* reaction IrCp(CO)2* → IrCp(CO)* + CO* on Al/Ir-terminated IrAl(110): harmonic transition-state theory on rev-vdW-DF2 (remark: this method missed its lab check on barriers) 200 °C forward rate constant, log10(k/s⁻¹) 9.9, 300 °C forward rate constant, log10(k/s⁻¹) 10.4, 400 °C forward rate constant, log10(k/s⁻¹) 10.8, log10 of the reverse rate constant in s⁻¹ at 300 °C, per site at unit coverages 4.0, log10 γ at 300 °C, γ = reaction probability per gas-surface collision 0.0
* Sr5Ti4O13 member of the Ruddlesden-Popper homologous series, (001) film clamped to the lattice of SrMoO3, space group Cmc21, the ideal Ruddlesden-Popper cell's axes a ≤ b, single domain at 0 K and fixed strain: PBEsol (remark: the same calculation in r2SCAN+rVV10 missed its lab check; the cell is polar, so this may be a frozen ferroelectric's response) smallest eigenvalue of the static dielectric tensor 38.3, intermediate principal static relative permittivity 70.5, largest principal static dielectric constant 115